Computed values

* thermal ALD of CuAl2 on Al-terminated θ-CuAl2(001) from Cu(dmap)2, then Al(CH3)2Cl, then H2, doses: 10 Pa for 2 s then 100 Pa for 10 s then 100 Pa for 10 s, with 5 s purges, dmap: 1-dimethylamino-2-propoxide: a mean-field microkinetic model on r2SCAN+rVV10//rev-vdW-DF2 (worse than guessing on published processes) (remark: this model missed its lab check; the precursor already loosens a ligand as it lands; the model has no sink for the precursor's carbon, so any that stays limits growth; saturation is unsure, as dense layers rebuild the surface; growth, off the film's composition, with solid Al2O3 favoured; the co-reactant alone keeps depositing its own metal; the cycles swing, perhaps falsely, and their mean is taken) net Al loading per cycle at T = 300 °C 1.2 atoms/nm², net Cu loading per cycle at T = 300 °C 1.0 atoms/nm²
* thermal NiAl ALD (starting surface: Al/Ni-terminated NiAl(110), precursor order: Ni(CH2CHCH2)2, AlH3(N(CH3)3)), doses: 10 Pa for 2 s then 100 Pa for 10 s, with 5 s purges: a mean-field microkinetic model on r2SCAN+rVV10//rev-vdW-DF2 (worse than guessing on published processes) (remark: this model missed its lab check; growth from the precursor alone may be false; the model has no sink for the precursor's carbon, so any that stays limits growth; the cycles deposit an excess of the co-reactant's metal, with solid C favoured; the co-reactant alone keeps depositing its own metal) net Al loading per cycle at T = 200 °C 500 atoms/nm², net Ni loading per cycle at T = 200 °C 0.070 atoms/nm²
* thermal ALD of TiAl on Al-terminated γ-TiAl(110) from Ti(N(CH3)2)4, then Al(N(CH3)2)3, then H2, doses: 10 Pa for 2 s then 100 Pa for 10 s then 100 Pa for 10 s, with 5 s purges: a mean-field microkinetic model on optB88-vdW//rev-vdW-DF2 (worse than guessing on published processes) (remark: this model missed its lab check; the model has no sink for the precursor's carbon, so any that stays limits growth; saturation is unsure, as dense layers rebuild the surface; no growth of TiAl, with solid TiC favoured; that may be false, as this functional puts deposition too far uphill; not yet steady) net Al loading per cycle at T = 200 °C 0.00 atoms/nm², net Ti loading per cycle at T = 200 °C 0.00 atoms/nm², net Al loading per cycle at T = 300 °C -0.037 atoms/nm², net Ti loading per cycle at T = 300 °C 0.00 atoms/nm², net Al loading per cycle at T = 400 °C -0.018 atoms/nm², net Ti loading per cycle at T = 400 °C 0.00 atoms/nm²
* thermal ALD of CoAl on Al/Co-terminated CoAl(110) from CoCp2, then AlCl3, then H2, doses: 10 Pa for 2 s then 100 Pa for 10 s then 100 Pa for 10 s, with 5 s purges: a mean-field microkinetic model on RPBE//rev-vdW-DF2 (worse than guessing on published processes) (remark: this model missed its lab check; the model has no sink for the precursor's carbon, so any that stays limits growth; no growth of CoAl; that may be false, as this functional puts deposition too far uphill) net Al loading per cycle at T = 100 °C 0.00 atoms/nm², net Co loading per cycle at T = 100 °C 0.00 atoms/nm², net Al loading per cycle at T = 200 °C 0.00 atoms/nm², net Co loading per cycle at T = 200 °C 0.00 atoms/nm²
* thermal-mode ALD of Al3Ti, step 1 TiCl4, step 2 Al(CH3)3, step 3 H2, on the Al-terminated Al3Ti(110) growth surface, doses: 10 Pa for 2 s then 100 Pa for 10 s then 100 Pa for 10 s, with 5 s purges: a mean-field microkinetic model on RPBE//rev-vdW-DF2 (worse than guessing on published processes) (remark: this model missed its lab check; saturation is unsure, as dense layers rebuild the surface; etching, with solid C favoured; that may be false, as this functional puts deposition too far uphill; the amount may depend on the film's assumed reach; the co-reactant alone keeps depositing its own metal) net Al loading per cycle at T = 300 °C -11 atoms/nm², net Ti loading per cycle at T = 300 °C -3.8 atoms/nm², net Al loading per cycle at T = 400 °C -11 atoms/nm², net Ti loading per cycle at T = 400 °C -3.6 atoms/nm²
* thermal ALD of RuAl on Al-terminated RuAl(100) from Ru(Me-amd)2(CO)2, then Al(CH3)3, doses: 10 Pa for 2 s then 100 Pa for 10 s, with 5 s purges, Me-amd: N,N'-dimethylacetamidinate: a mean-field microkinetic model on RPBE//rev-vdW-DF2 (worse than guessing on published processes) (remark: this model missed its lab check; depends on steps whose barriers are unknown; growth from the precursor alone may be false; the precursor already loosens a ligand as it lands; the model has no sink for the precursor's carbon, so any that stays limits growth; no growth of RuAl; that may be false, as this functional puts deposition too far uphill; the co-reactant alone keeps depositing its own metal; not yet steady) net Al loading per cycle at T = 400 °C 0.12 atoms/nm², net Ru loading per cycle at T = 400 °C 0.00 atoms/nm²
* thermal ALD cycle ScCl3 → purge → Al(CH3)2Cl → purge → H2 → purge for Al3Sc on the Al/Sc-terminated (111) surface of Al3Sc, doses: 10 Pa for 2 s then 100 Pa for 10 s then 100 Pa for 10 s, with 5 s purges: a mean-field microkinetic model on optB88-vdW//rev-vdW-DF2 (worse than guessing on published processes) (remark: this model missed its lab check; saturation is unsure, as dense layers rebuild the surface; no growth of Al3Sc, with solid C favoured; that may be false, as this functional puts deposition too far uphill; not yet steady) net Al loading per cycle at T = 200 °C 0.00 atoms/nm², net Sc loading per cycle at T = 200 °C 0.00 atoms/nm²
* thermal ALD of Al3Ta on Al-terminated Al3Ta(110) from Ta((CH3)3CN)(N(CH3)2)3, then Al(CH3)3, doses: 10 Pa for 2 s then 100 Pa for 10 s, with 5 s purges: a mean-field microkinetic model on rev-vdW-DF2 (worse than guessing on published processes) (remark: this model missed its lab check; growth from the precursor alone may be false; the model has no sink for the precursor's carbon, so any that stays limits growth; no growth of Al3Ta, with solid TaC favoured; that may be false, as this functional puts deposition too far uphill) net Al loading per cycle at T = 100 °C 0.00 atoms/nm², net Ta loading per cycle at T = 100 °C 0.00 atoms/nm², net Al loading per cycle at T = 200 °C 0.00 atoms/nm², net Ta loading per cycle at T = 200 °C 0.00 atoms/nm²
* thermal ALD of IrAl on Al/Ir-terminated IrAl(110) from Ir(C2H4)2Cp, then AlH(CH3)2, doses: 10 Pa for 2 s then 100 Pa for 10 s, with 5 s purges: a mean-field microkinetic model on rev-vdW-DF2 (worse than guessing on published processes) (remark: this model missed its lab check; the model has no sink for the precursor's carbon, so any that stays limits growth; the cycles deposit an excess of the co-reactant's metal, with solid C favoured; the co-reactant alone keeps depositing its own metal) net Al loading per cycle at T = 300 °C 1.7 atoms/nm², net Ir loading per cycle at T = 300 °C 0.00 atoms/nm², net Al loading per cycle at T = 400 °C 150 atoms/nm², net Ir loading per cycle at T = 400 °C 0.00 atoms/nm²
* Rh(CH2CHCH2)3/Al(CH3CH(CH2)CH3)3 thermal ALD process for RhAl on Al/Rh-terminated RhAl(110), doses: 10 Pa for 2 s then 100 Pa for 10 s, with 5 s purges: a mean-field microkinetic model on RPBE//rev-vdW-DF2 (worse than guessing on published processes) (remark: this model missed its lab check; the model has no sink for the precursor's carbon, so any that stays limits growth; no growth of RhAl; that may be false, as this functional puts deposition too far uphill) net Al loading per cycle at T = 400 °C 0.00 atoms/nm², net Rh loading per cycle at T = 400 °C 0.00 atoms/nm²